Simulation summary

With PET-OMat-S (machine-learned potential), we obtain for Ir₂CuAl in Fm3̄m, no. 225 a lowest optical phonon at the zone centre (negative if imaginary) of 120.9 cm⁻¹.
With r²SCAN, we obtain for YNbO4 in I41/amd a mean electron effective mass of 1.03 electron masses.
Calculations on ordered Al₂As₀.₅Sb₀.₅Bi in P2/m, no. 10 (at 2 GPa) with r²SCAN yield a volume of 22.7 Å³ per atom.
With r²SCAN, we obtain for Y3CuNi2 in P4/mmm a density of 6.302 g/cm³, a mean distance to the nearest neighbour of 2.935 Å, a lattice constant a of 3.396 Å, a lattice constant c of 10.23 Å and a mean distance from the Cu site to its 8 nearest neighbours of 2.985 Å.